First-principles data

Cd4S2SeTe (Pm, monoclinic)
functional: r2SCAN+rVV10
d_avg (Cd site to first-shell neighbours): 2.739 Å